{"formula": "a free-standing (-111) film of 6 cation layers cut from monoclinic (P21/c) Hf0.5Zr0.5O2", "case": "Hf and Zr in alternate planes, 2×1 cell, bare, doped with 2 La for Hf and 1 O vacancy per 88 Å² cell, dopants in the outermost cation layer", "xc": "LDA on r2SCAN+rVV10 geometries", "remark": "the same calculation in r2SCAN+rVV10 missed its lab check", "segregation energy relative to the film center (negative if favorable) [eV per La]": -1.757}
{"formula": "m-HfO₂ (001) slab in vacuum (P21/c, 6 cation layers)", "case": "2×1, no adsorbates, 1 La_Hf + 1 F_O / 53 Å², dopants in cation layer 2 counted from the surface", "xc": "r2SCAN+rVV10", "remark": "this method missed its lab check; includes a lasting rearrangement of the host", "segregation energy relative to the film center (negative if favorable) [eV per La]": -0.560}